Calculated properties

| Formula | Space group | Method | Remark | Highest Γ-point phonon frequency [cm-1] |
|---|---|---|---|---|
| rhombohedral BiSbSTe2 | R3m, rhombohedral | PBE+D3(BJ) | without LO-TO splitting | 203 |
| trigonal MgCdAsCl | P3m1, trigonal | PET-OMat-S (machine-learned potential) | without LO-TO splitting | 296 |